Au2PrSi2 (I4/mmm) was studied in GGA-PBE, where its formation energy equals -0.63 eV/atom.

Within HSEsol, Al2BAs3 (Cc) is found to have a formation energy of -0.33 eV/atom.

SrCaC2O6 (R-3) was studied in r²SCAN, where its formation energy equals -2.43 eV/atom.

SnNiYb (Pnma) was studied in r²SCAN, where its formation energy equals -0.59 eV/atom.

NbLiNa2O4 (P2_1) was studied in r²SCAN, where its formation energy equals -2.45 eV/atom.

Within GGA-PBE, InCsI4 (I4_1) is found to have a formation energy of -0.91 eV/atom.

Within r²SCAN, Sn2AlTi5 (I4/mcm) is found to have a formation energy of -0.41 eV/atom.

Within r²SCAN, Cr5CuS8 (I-4m2) is found to have a formation energy of -0.95 eV/atom.

In experiments on NaCrO2 (R-3m), the formation enthalpy is -2.265 eV/atom (298 K). Within r²SCAN, NaCrO2 (sodium chromite) (Fd-3m) is found to have a formation energy of -2.25 eV/atom.

PdSrO3 (Cmcm) was studied in GGA-PBE, where its formation energy equals -1.41 eV/atom.

CuRhSi (Pnma) was studied in r²SCAN, where its formation energy equals -0.48 eV/atom.

spinel Rh2MgO4 (Fd-3m) (non-spin-polarized) was studied in GGA-PBE, where its formation energy equals -1.26 eV/atom.